N vacancy with 2 H atoms added near the interface between Si3N4 and the polar faces of Al0.25Ga0.75N, interface 1: metal-face Al0.25Ga0.75N(0001)/Si3N4, 1.4 Å into Al0.25Ga0.75N by hybrid DFT (HSE06) (remark: one site in one model; a metastable level; its depth differs with its charge; this method missed its lab check) → E(+1/0) − EV, with EV of Al0.25Ga0.75N 3.69 eV, E(0/-1) − EV, with EV of Al0.25Ga0.75N 3.39 eV